Task: estimate the DFT-r2SCAN result for CaLaPt8B2 [P6/mmm].
Answer: bulk modulus 190 GPa

Task: estimate the DFT-r2SCAN result for wurtz-stannite Ag₂CdS₄Si.
Answer: bulk modulus 61 GPa